Computed values

[r2SCAN+rVV10] K₃NdP₂S₈ [P2₁/c, No. 14]: electron mass (at 23° from a) = 0.69 m_e, electron mass (at 21° from [10−1]) = 1.3 m_e
[r2SCAN+rVV10] ZnGaAlTe₂Se₂ [P1, No. 1]: electron mass (at 15° from [1−11]) = 0.34 m_e, electron mass (at 13° from a) = 0.55 m_e, electron mass (at 19° from [011]) = 0.70 m_e
[DFT-r2SCAN] Na₂CdPuS₄ [P2/m, No. 10]: electron mass (along a) = 4.7 m_e, electron mass (along b) = 10 m_e
[r2SCAN+rVV10] C6H16Cu2F4N2O6P2 [P21/c]: electron mass (along b) = 10 m_e, electron mass (along c) = 25 m_e
[DFT-r2SCAN] Ac3NpP2N8 [P-3m1]: electron mass (in the ab plane) = 2.4 m_e
[DFT-r2SCAN] RbCoVSe3 [P21/m]: electron mass (along b) = 5.6 m_e
[r2SCAN+rVV10] LiRaP [Pnma, No. 62]: electron mass (along c) = 0.44 m_e, electron mass (along a) = 0.51 m_e, electron mass (along b) = 0.56 m_e
[r2SCAN+rVV10] PoSeS [P2₁/m, No. 11]: electron mass (along b) = 0.11 m_e, electron mass (at 2° from c) = 0.12 m_e, electron mass (at 2° from the normal to the bc plane) = 0.49 m_e